Computed values

| Compound | Symmetry | System | Theory | Remark | Result |
|---|---|---|---|---|---|
| ZrNbCGe | P-3m1 | Ge$_{\mathrm{Nb}}^{0}$ center, relative to the pure elements, supercell of 32 atoms | hybrid DFT (HSE06) | doubtful: it includes the strain energy of another functional's geometry | formation energy 4.79 eV |
| YNi$_{4}$Sb$_{2}$ | P4$_{2}$/mnm | (100) face, film thickness 3.7 Å | r²SCAN+rVV10 | - | surface formation energy 1.62 J m-2 |
| C15 NbCr$_{2}$ | - | Sn$_{\mathrm{Nb}}$ center, 1 in every 8 substituted | TPSS | - | energy of substitution -0.08 eV |
| La$_{4}$SbSe$_{2}$S | Imma | (110) face, film thickness 12.2 Å | DFT (PBEsol) | - | vacuum work function 2.79 eV |